Simulation summary

When the Cu–Ba complex (Cu(i)–Ba(Hf)) in monoclinic HfO2 in P21/c (charge +1, spin 1, about C1 symmetry, nucleus: Hf with 7 O at 2.03 to 2.37 Å, 3.35 Å from the atom with the most spin) is calculated with PBEsol on HSE06 geometries (remark: hardly checked against measurements for such a metal; the isotropic part lacks core polarization), the Hf-177 isotropic HFCC is -8.97 MHz and the ¹⁷⁷Hf anisotropic hyperfine parameter b (A∥ = a + 2b) is 0.19 MHz.